Simulation summary

Within r2SCAN+rVV10, amorphous germanium silicon lanthanum oxide (Ge0.85Si0.1La0.05O1.975) (remark: a learned potential made the glass) is found to have a phonon heat capacity Cv(100 K) in the harmonic approximation of 0.218 J/g·K, a phonon heat capacity Cv(150 K) in the harmonic approximation of 0.315 J/g·K, a phonon heat capacity Cv(200 K) in the harmonic approximation of 0.391 J/g·K, a phonon heat capacity Cv(250 K) in the harmonic approximation of 0.452 J/g·K, a phonon heat capacity Cv(300 K) in the harmonic approximation of 0.500 J/g·K and a phonon heat capacity Cv(400 K) in the harmonic approximation of 0.569 J/g·K.
glassy 88.9HfO₂-11.1Ta₂O₅ (mol%) was studied in r2SCAN+rVV10 (remark: a learned potential made the glass), where its phonon heat capacity Cv(100 K) in the harmonic approximation equals 0.118 J/g·K, its phonon heat capacity Cv(150 K) in the harmonic approximation equals 0.173 J/g·K, its phonon heat capacity Cv(200 K) in the harmonic approximation equals 0.217 J/g·K, its phonon heat capacity Cv(250 K) in the harmonic approximation equals 0.250 J/g·K, its phonon heat capacity Cv(300 K) in the harmonic approximation equals 0.274 J/g·K and its phonon heat capacity Cv(400 K) in the harmonic approximation equals 0.305 J/g·K.
Within r2SCAN+rVV10, amorphous C48H27B25 at 2.007 g/cm³ (remark: a learned potential made the glass) is found to have a phonon heat capacity Cv(500 K) in the harmonic approximation of 1.67 J/g·K and a phonon heat capacity Cv(600 K) in the harmonic approximation of 1.88 J/g·K.
amorphous indium gallium zinc zirconium oxide (Ga/(In+Ga+Zn+Zr) = 0.28, Zn/(In+Ga+Zn+Zr) = 0.2, Zr/(In+Ga+Zn+Zr) = 0.06) was studied in r2SCAN+rVV10 (remark: a learned potential made the glass), where its phonon heat capacity Cv(100 K) in the harmonic approximation equals 0.188 J/g·K, its phonon heat capacity Cv(150 K) in the harmonic approximation equals 0.272 J/g·K, its phonon heat capacity Cv(200 K) in the harmonic approximation equals 0.336 J/g·K, its phonon heat capacity Cv(250 K) in the harmonic approximation equals 0.383 J/g·K, its phonon heat capacity Cv(300 K) in the harmonic approximation equals 0.416 J/g·K and its phonon heat capacity Cv(400 K) in the harmonic approximation equals 0.459 J/g·K.
Within r2SCAN+rVV10, amorphous Sb11Se82S7 (remark: a learned potential made the glass) is found to have a phonon heat capacity Cv(500 K) in the harmonic approximation of 0.305 J/g·K and a phonon heat capacity Cv(600 K) in the harmonic approximation of 0.306 J/g·K.
amorphous tantalum zirconium germanium oxide (Zr/(Ta+Zr+Ge) = 0.4, Ge/(Ta+Zr+Ge) = 0.2) was studied in r2SCAN+rVV10 (remark: a learned potential made the glass), where its phonon heat capacity Cv(100 K) in the harmonic approximation equals 0.153 J/g·K, its phonon heat capacity Cv(150 K) in the harmonic approximation equals 0.231 J/g·K, its phonon heat capacity Cv(200 K) in the harmonic approximation equals 0.291 J/g·K, its phonon heat capacity Cv(250 K) in the harmonic approximation equals 0.336 J/g·K, its phonon heat capacity Cv(300 K) in the harmonic approximation equals 0.371 J/g·K and its phonon heat capacity Cv(400 K) in the harmonic approximation equals 0.416 J/g·K.
Within r2SCAN+rVV10, a-N-Si-O (42 at.% Si and 5 at.% O, balance N, ρ = 2.909 g/cm³) (remark: a learned potential made the glass) is found to have a phonon heat capacity Cv(500 K) in the harmonic approximation of 0.972 J/g·K and a phonon heat capacity Cv(600 K) in the harmonic approximation of 1.04 J/g·K.
Within r2SCAN+rVV10, amorphous hafnium aluminum zirconium silicon oxide (Al/(Hf+Al+Zr+Si) = 0.2, Zr/(Hf+Al+Zr+Si) = 0.14, Si/(Hf+Al+Zr+Si) = 0.06) (remark: a learned potential made the glass) is found to have a phonon heat capacity Cv(100 K) in the harmonic approximation of 0.131 J/g·K, a phonon heat capacity Cv(150 K) in the harmonic approximation of 0.201 J/g·K, a phonon heat capacity Cv(200 K) in the harmonic approximation of 0.258 J/g·K, a phonon heat capacity Cv(250 K) in the harmonic approximation of 0.301 J/g·K, a phonon heat capacity Cv(300 K) in the harmonic approximation of 0.334 J/g·K and a phonon heat capacity Cv(400 K) in the harmonic approximation of 0.378 J/g·K.